DFT results

Within transition-state theory on rev-vdW-DF2//r2SCAN+rVV10, Mo(C6H6)2 adsorbed on a full inhibitor layer of aniline (bound by aniline → C6H6N* + ½ H2; 4.5 per nm²) on clean (100)-oriented TiN surface (in-plane cell area 1.78 nm²) (remark: not checked against measurements; a structure isn't fully relaxed; with estimated vibrations) is found to have an Arrhenius desorption activation energy of the intact molecule at 250 °C of 0.43 eV, a log10 k$_{des}$ (k$_{des}$ in s⁻¹) for desorption of the intact molecule at 150 °C of 11.3, a log10 k$_{des}$ (k$_{des}$ in s⁻¹) for desorption of the intact molecule at 250 °C of 12.3 and a log10 k$_{des}$ (k$_{des}$ in s⁻¹) for desorption of the intact molecule at 350 °C of 12.9.
Within transition-state theory on optB88-vdW//r2SCAN+rVV10, bis(ethylcyclopentadienyl)ruthenium adsorbed on a full inhibitor layer of butylphosphonic acid (bound by BuPO3H2 → PC4H10O3* + ½ H2; 5.7 per nm²), less one molecule per cell, on bare Ru(0001) (1.57 nm² cell) (remark: not checked against measurements; the reference layer relaxed to a lower form; with estimated vibrations) is found to have an Arrhenius desorption activation energy of the intact molecule at 250 °C of 0.84 eV, a log10 k$_{des}$ (k$_{des}$ in s⁻¹) for desorption of the intact molecule at 150 °C of 8.2, a log10 k$_{des}$ (k$_{des}$ in s⁻¹) for desorption of the intact molecule at 250 °C of 10.2 and a log10 k$_{des}$ (k$_{des}$ in s⁻¹) for desorption of the intact molecule at 350 °C of 11.4.
Bis(ethylcyclopentadienyl)ruthenium adsorbed on a full inhibitor layer of HCOOH (bound by HCOOH + NH2* → CHO2* + NH3; 4.3 per nm²) on amorphous Si$_3$N$_4$ with 4.3 NH$_2$ and 4.3 NH per 100 Å² of surface (in-plane cell area 1.16 nm²) was studied in transition-state theory on r2SCAN+rVV10 (remark: not checked against measurements; one patch of a glass that a learned potential made; the slab has a lower form; with estimated vibrations), where its Arrhenius desorption activation energy of the intact molecule at 250 °C equals 0.98 eV, its log10(A$_{des}$ / s⁻¹) for molecular desorption at 250 °C equals 18.2, its log10 k$_{des}$ (k$_{des}$ in s⁻¹) for desorption of the intact molecule at 150 °C equals 6.5, its log10 k$_{des}$ (k$_{des}$ in s⁻¹) for desorption of the intact molecule at 250 °C equals 8.8 and its log10 k$_{des}$ (k$_{des}$ in s⁻¹) for desorption of the intact molecule at 350 °C equals 10.3.
H2O adsorbed on a full inhibitor layer of acetic acid (bound by AcOH + OH* → C2H3O2* + H2O; 5.4 per nm²) on amorphous Al2O3 with 7.2 OH per nm² (1.11 nm² cell) was studied in transition-state theory on rev-vdW-DF2//r2SCAN+rVV10 (remark: r2SCAN+rVV10 missed its lab check on layers' densities and losses; one patch of a glass that a learned potential made; the slab has a lower form), where its Arrhenius desorption activation energy of the intact molecule at 250 °C equals 0.83 eV, its log10 k$_{des}$ (k$_{des}$ in s⁻¹) for desorption of the intact molecule at 150 °C equals 7.5, its log10 k$_{des}$ (k$_{des}$ in s⁻¹) for desorption of the intact molecule at 250 °C equals 9.4, its log10 k$_{des}$ (k$_{des}$ in s⁻¹) for desorption of the intact molecule at 350 °C equals 10.7 and its log10 k$_{des}$ (k$_{des}$ in s⁻¹) for desorption of the intact molecule at 450 °C equals 11.6.
Bis(ethylbenzene)molybdenum adsorbed on a full inhibitor layer of butylphosphonic acid (bound by BuPO3H2 + OH* → PC4H10O3* + H2O; 3.4 per nm²), less one molecule per cell, on a-SiO$_2$ (4.1 OH/nm²) (in-plane cell area 1.45 nm²) was studied in transition-state theory on r2SCAN+rVV10 (remark: not checked against measurements; a better pose may have been missed; one patch of a glass that a learned potential made; the slab has a lower form; with estimated vibrations), where its Arrhenius desorption activation energy of the intact molecule at 250 °C equals 0.76 eV, its log10(A$_{des}$ / s⁻¹) for molecular desorption at 250 °C equals 18.4, its log10 k$_{des}$ (k$_{des}$ in s⁻¹) for desorption of the intact molecule at 150 °C equals 9.4, its log10 k$_{des}$ (k$_{des}$ in s⁻¹) for desorption of the intact molecule at 250 °C equals 11.1 and its log10 k$_{des}$ (k$_{des}$ in s⁻¹) for desorption of the intact molecule at 350 °C equals 12.3.
Within transition-state theory on HSE06-D3(BJ)//r2SCAN+rVV10, bis(ethylcyclopentadienyl)ruthenium adsorbed on a full inhibitor layer of aniline (bound by aniline + OH* → C6H6N* + H2O; 4.2 per nm²) on Cu$_2$O(100) with a bridging OH density of 5.6 nm⁻², as a model of the native oxide on Cu (in-plane cell area 1.43 nm²) (remark: not checked against measurements; with estimated vibrations) is found to have an Arrhenius desorption activation energy of the intact molecule at 250 °C of 0.63 eV, a log10 k$_{des}$ (k$_{des}$ in s⁻¹) for desorption of the intact molecule at 150 °C of 10.8 and a log10 k$_{des}$ (k$_{des}$ in s⁻¹) for desorption of the intact molecule at 250 °C of 12.2.
GeH4 adsorbed on Si(100)-(2×1):Cl with one Cl per dimer atom (in-plane cell area 1.18 nm²) was studied in transition-state theory on optB88-vdW//r2SCAN+rVV10 (remark: not checked against measurements), where its Arrhenius desorption activation energy of the intact molecule at 250 °C equals 0.08 eV, its log10 k$_{des}$ (k$_{des}$ in s⁻¹) for desorption of the intact molecule at 150 °C equals 12.2, its log10 k$_{des}$ (k$_{des}$ in s⁻¹) for desorption of the intact molecule at 250 °C equals 12.4, its log10 k$_{des}$ (k$_{des}$ in s⁻¹) for desorption of the intact molecule at 350 °C equals 12.6 and its log10 k$_{des}$ (k$_{des}$ in s⁻¹) for desorption of the intact molecule at 450 °C equals 12.6.
Within transition-state theory on ωB97M-V//r2SCAN+rVV10, tetrakis(dimethylamido)hafnium adsorbed on a full inhibitor layer of butanethiol (bound by BuSH + OH* → C4H9S* + H2O; 3.0 per nm²) on hydroxylated m-ZrO$_2$($\bar{1}$11) surface (4.5 bridging OH/nm²) (in-plane cell area 1.33 nm²) (remark: not checked against measurements; with estimated vibrations) is found to have an Arrhenius desorption activation energy of the intact molecule at 250 °C of 1.06 eV, a log10 k$_{des}$ (k$_{des}$ in s⁻¹) for desorption of the intact molecule at 150 °C of 6.4, a log10 k$_{des}$ (k$_{des}$ in s⁻¹) for desorption of the intact molecule at 250 °C of 8.9 and a log10 k$_{des}$ (k$_{des}$ in s⁻¹) for desorption of the intact molecule at 350 °C of 10.5.
MoCl5 adsorbed on a full inhibitor layer of acetylacetone (enol) (bound by Hacac + OH* → C5H7O2* + H2O; 3.1 per nm²) on a-Ta$_2$O$_5$ (4.7 OH/nm²) (in-plane cell area 1.27 nm²) was studied in transition-state theory on rev-vdW-DF2//r2SCAN+rVV10 (remark: not checked against measurements; one patch of a glass that a learned potential made; the slab has a lower form; with estimated vibrations), where its Arrhenius desorption activation energy of the intact molecule at 400 °C equals 0.70 eV, its log10 k$_{des}$ (k$_{des}$ in s⁻¹) for desorption of the intact molecule at 250 °C equals 10.1, its log10 k$_{des}$ (k$_{des}$ in s⁻¹) for desorption of the intact molecule at 400 °C equals 11.6 and its log10 k$_{des}$ (k$_{des}$ in s⁻¹) for desorption of the intact molecule at 550 °C equals 12.6.
Within transition-state theory on optB88-vdW//r2SCAN+rVV10, tetrakis(tert-butoxo)hafnium adsorbed on amorphous MoO$_3$ surface bearing 4.1 OH groups per square nanometer, a model of the native oxide on Mo metal (in-plane cell area 1.46 nm²) (remark: not checked against measurements; one patch of a glass that a learned potential made) is found to have an Arrhenius desorption activation energy of the intact molecule at 250 °C of 1.42 eV, a log10 k$_{des}$ (k$_{des}$ in s⁻¹) for desorption of the intact molecule at 150 °C of 6.1, a log10 k$_{des}$ (k$_{des}$ in s⁻¹) for desorption of the intact molecule at 250 °C of 9.4, a log10 k$_{des}$ (k$_{des}$ in s⁻¹) for desorption of the intact molecule at 350 °C of 11.6 and a log10 k$_{des}$ (k$_{des}$ in s⁻¹) for desorption of the intact molecule at 450 °C of 13.1.
Butanethiol adsorbed on model ruthenium native oxide, disordered RuO$_2$ on Ru(0001), OH density 3.8 per nm² (in-plane cell area 1.57 nm²) was studied in transition-state theory on r2SCAN+rVV10 (remark: not checked against measurements; one patch of a glass that a learned potential made), where its Arrhenius desorption activation energy of the intact molecule at 250 °C equals 1.64 eV, its log10(A$_{des}$ / s⁻¹) for molecular desorption at 250 °C equals 18.8, its log10 k$_{des}$ (k$_{des}$ in s⁻¹) for desorption of the intact molecule at 150 °C equals -0.8, its log10 k$_{des}$ (k$_{des}$ in s⁻¹) for desorption of the intact molecule at 250 °C equals 3.0, its log10 k$_{des}$ (k$_{des}$ in s⁻¹) for desorption of the intact molecule at 350 °C equals 5.5 and its log10 k$_{des}$ (k$_{des}$ in s⁻¹) for desorption of the intact molecule at 450 °C equals 7.3.
Within transition-state theory on rev-vdW-DF2//r2SCAN+rVV10, (diisopropylamino)silane adsorbed on a full inhibitor layer of aniline (bound by aniline → C6H6N* + ½ H2; 2.0 per nm²) on clean tungsten (110) surface (in-plane cell area 1.48 nm²) (remark: not checked against measurements; with estimated vibrations) is found to have an Arrhenius desorption activation energy of the intact molecule at 250 °C of 3.20 eV, a log10 k$_{des}$ (k$_{des}$ in s⁻¹) for desorption of the intact molecule at 150 °C of -19.4, a log10 k$_{des}$ (k$_{des}$ in s⁻¹) for desorption of the intact molecule at 250 °C of -12.1 and a log10 k$_{des}$ (k$_{des}$ in s⁻¹) for desorption of the intact molecule at 350 °C of -7.2.